Simulation summary

When Fe in an interstitial position in zinc-blende SiC (neutral charge state, spin magnetic moment 2 μB) is calculated with GGA-PBEsol (remark: from a small supercell, whose images affect the defect strongly; the force constants are rough), the on-site IFC of Fe (softest axis) is 19.5 eV/Å², the Fe self-force constant in the principal direction of intermediate stiffness is 21.3 eV/Å² and the largest eigenvalue of the on-site force-constant matrix of Fe is 21.3 eV/Å².
When the reaction Rh(EtCp)* → Rh(cyclo[C(CHCH3)CHCHCHCH])* + H* on Rh(111) precovered with 4.0 N per nm² (periodic surface cell of 1.01 square nanometres) is calculated with r²SCAN+rVV10//rev-vdW-DF2 (remark: this method puts whole depositions too far uphill; the slab's lower magnetic state isn't used), the reaction energy with each species adsorbed separately is 0.29 eV.